BaGa₂Sn₄ [Cmmm] by r²SCAN => width of hyperbolic range 0.00 eV, mean interband ε2 from 800 to 2500 nm 54
LiEuLuSe₃ [C2/m] by r²SCAN => volume 24.1 Å³/atom